Task: estimate the ωB97M-V//ωB97X-D3(BJ) result for gaseous Ru(acac)2(cod) (name: bis(acetylacetonato)(1,5-cyclooctadiene)ruthenium).
Answer: Ru 4d weight in the hole orbital created by vertical ionization 78 %, C 2p weight in the hole orbital created by vertical ionization 10 %, O 2p weight in the hole orbital created by vertical ionization 9 % and root-mean-square (RMS) radius of the orbital from which the electron is removed in vertical ionization 1.6 Å